First-principles data

1. Li4MgCrN4 (space group I-42m), no spin: r2SCAN mass per unit volume 2.76 g/cm³, cohesive energy 3.70 eV atom⁻¹
2. hexagonal Laves phase FeBe2: r2SCAN shear modulus G 156.8 GPa, modulus of elasticity 351 GPa
3. LaCo2Si3 (space group Cmcm, orthorhombic): r2SCAN V/N 14.8 A^3/atom
4. potassium hexafluorobismuthate (space group Fm-3m, cubic): r2SCAN calculated band gap 4.20 eV
5. KAs2Te (space group P2_1/m, monoclinic): HSE06 calculated lowest direct bandgap 1.58 eV, calculated band gap with SOC 1.39 eV
6. Ni3Bi2Se2 (space group R-3m, rhombohedral): r2SCAN mass per unit volume 9.39 g/cm³, ΔE vs. competing phases 80 meV per atom, cohesive energy 3.52 eV atom⁻¹, Fermi-level density of states 0.44 per eV per atom [expt.: Ni3Bi2Se2 (Bi2Ni3S2 type (parkerite), C2/m): density 9.21 g/cm³ (single crystal, X-ray density, X-ray diffraction)]
7. Ba2Cr(BO3)2 (space group C2/m, monoclinic): r2SCAN V/N 13.8 A^3/atom
8. Hg12Te7 (space group Amm2): r2SCAN total magnetic moment per atom 0.00 μ_B/atom
9. CaMgSe2 (space group P3m1, trigonal): HSE06 ΔHf -1.70 eV atom⁻¹
10. Tl2ReO2F4 (space group C2/m, monoclinic): r²SCAN+rVV10 mass per unit volume 8.17 g/cm³, ΔE vs. competing phases 29 meV per atom, cohesive energy 4.44 eV atom⁻¹
11. ZnSc2SeS3 (space group R-3m, rhombohedral): r²SCAN+D3 ΔHf -1.80 eV atom⁻¹
12. Ni2PtP6 (space group P2_1, monoclinic): r2SCAN total magnetic moment per atom 0.00 μ_B/atom